Compound	Space group	Theory	Lowest optical phonon frequency at Γ (imaginary shown as negative) [cm⁻¹]
FePtNi2	P2/m	MACE-MPA-0 (machine-learned potential)	84.82